Th2S2SeH2 in R-3m, sheet, 1 layer
functional: r²SCAN+D3(BJ)
electron effective mass: 0.69 m_e

Cu2CdHfS4 in Fmm2
functional: TASK
electron effective mass: 0.70 m_e